crystal & space group & case & theory & remark & result \\
\hline
α-molybdenum(IV) telluride & - & Li_Mo center, substituted fraction x = 1/8 & optB86b-vdW+SOC & doubtful: the moment doesn't fit the electron count, so bands are partly filled on this k-mesh & net spin magnetic moment per cell 1.929 Bohr magnetons; max. atomic spin moment ms 0.466 Bohr magnetons; maximum absolute m_orb over all atomic sites 0.035 Bohr magnetons \\
Sr2Pd6Ga & C2/m & - & PET-OMAD-S (machine-learned potential) & - & average volume per atom 18.6 Å^3/atom \\
Pb2CdSTe2 & P-3m1 & (10-10) surface, 11.3 Å film & HISS+SOC & - & ionisation energy 5.16 eV \\
H2InAsO5 & P-1 & Pb substituting for In, 1 in 4 & HSE06 & - & calculated largest gap near EF 2.249 eV; calculated electronic gap between occupied and empty levels 0.000 eV \\